Calculated properties

- B1 magnesium oxide, substitutional Zr on the Mg site, charge 0, spin 1, about D4h symmetry, nucleus: O with 5 Mg at 2.02 to 2.14 Å and 1 Zr at 2.21 Å, 2.21 Å from the atom with the most spin, mean of 4 alike: DD-PBE0 on HSE06 geometries isotropic ¹⁷O hyperfine coupling a 0.23 MHz, axial ¹⁷O hyperfine coupling b (A∥ = a + 2b) -3.37 MHz, quadrupole coupling eQVzz/h of ¹⁷O -1.08 MHz, net spin on the atom (in its Voronoi cell) 0.065 electrons